DFT results

Compound; Symmetry; Functional; Result
Mo3O8; Cmmm; DFT (r2SCAN); "shear modulus 91 GPa; Young's modulus 238 GPa"
BaPb14Ti16SnO48; Pmm2; DFT (r2SCAN); V/N 13.3 A^3/atom